First-principles data

HfZrRh (P4/nmm); DFT-r2SCAN; colour CIELAB (L*): 81; colour CIELAB (a*): -3; colour CIELAB (b*): 6; colour CIELAB (C*): 7
Cr2MnRu (P4mm); DFT-r2SCAN; colour CIELAB (L*): 80; colour CIELAB (a*): -3; colour CIELAB (b*): -2; colour CIELAB (C*): 3